crystal; symmetry; system; functional; remark; result; experiment
SnGe7; R3; +2.4% biaxial strain in the (0001) plane; PBE; -; "lattice constant a 10.52 Å; lattice constant c 5.961 Å; density 5.465 g/cm³; mean distance to the nearest neighbour 2.547 Å; shortest distance from Ge to its first shell of neighbours 2.499 Å; longest distance from Ge to its first shell of neighbours 2.784 Å"; -
HfReS2Te2; Imm2; -; PBE; -; longest distance from Hf to its first shell of neighbours 2.473 Å; -
rhombohedral ordered Si0.5Ge0.5; R-3m; biaxially strained by +2% in the (0001) plane, cell otherwise fixed; GFN1-xTB (tight binding); -; "energy relative to the unstrained cell 10.03 meV/atom; mean in-plane stress, positive in tension 3.261 GPa"; -
monoclinic GaAlSe3; Cm; -; PBEsol; -; volume 22.1 Å³ per atom; -
cubic SrVO3; Pm-3m; spins alternating (111) planes; PBE; -; density of states within about 0.4 eV of the Fermi level 0.341 states/eV per atom; -
WGeSi; Cmcm; +1% biaxial strain in the (010) plane; LAK; doubtful; density of states within about 0.2 eV of the Fermi level 0.089 states/eV per atom; -
orthorhombic IrPdSi2; Pmn2_1; (001) plane strained biaxially by -3%; r2SCAN; -; volume 14.0 Å³ per atom; -
zinc-blende cadmium(II) sulfide; -; -; PBE; -; calculated smallest direct gap 1.037 eV; band gap = 2.4 eV (sphalerite)
ThTi2O6; C2/c; +0.5% uniaxial strain along [010]; PBEsol; -; "lowest optical phonon at the zone centre (negative if imaginary) 80.09 cm⁻¹; mean electronic relative permittivity 5.772; long-wavelength refractive index (mean over directions) 2.403"; -
orthorhombic Pb4Zn2Se4TeS; Amm2; -; MACE-MPA-0 (machine-learned potential); -; formation energy -0.41 eV per atom; -
orthorhombic ordered Sb2S1.5Te1.5; Immm; -; LDA; -; longest distance from Sb to its first shell of neighbours 3.225 Å; -
rhombohedral SbFeSe3; R3c; -; PBEsol; -; formation energy -0.15 eV per atom; -
Sc3C2F; P-3m1; -; TASK; -; electron effective mass 0.50 electron masses; -
orthorhombic Mg5ZnO6; Cmmm; -; HSE06@PBE; -; calculated band gap 4.74 eV; -
tetragonal MgSn3O4; P4/mmm; -; rev-vdW-DF2; -; volume 16.6 Å³ per atom; -
GaVS4; Cmcm; -0.8% biaxial strain in the (001) plane; PBEsol; -; "lattice constant a 6.775 Å; lattice constant b 9.934 Å; lattice constant c 7.122 Å; density 3.449 g/cm³; mean distance to the nearest neighbour 2.178 Å; shortest distance from V to its first shell of neighbours 2.076 Å"; -
B4 magnesium selenide; -; -; r2SCAN; -; electron effective mass 0.22 electron masses; -
tetragonal RuPt4; I4/mmm; (001) plane strained biaxially by -1.5%; PBE; -; mean in-plane stress, positive in tension -5.864 GPa; -
monoclinic TaSbO5; Pm; -; PBE0; -; calculated band gap 3.78 eV; -
rhombohedral LiNb2AgO6; R32; +2% strain along [0001], no Poisson relaxation; HSE06@PBE; -; calculated smallest direct gap 3.312 eV; -
spherocobaltite (cobalt(II) carbonate); -; [0001] axis strained uniaxially by +3%; PBE; -; lowest optical phonon at the zone centre (negative if imaginary) 158.2 cm⁻¹; -
tetragonal ordered Cd0.5Zn0.5S; P-4m2; -; PBE; -; volume 22.9 Å³ per atom; -
MgZn4O5; R-3m; -; LDA; -; electron effective mass 0.22 electron masses; -
tetragonal Li4Ti2SiGeO10; P-4m2; -; PBEsol; -; calculated band gap 3.52 eV; -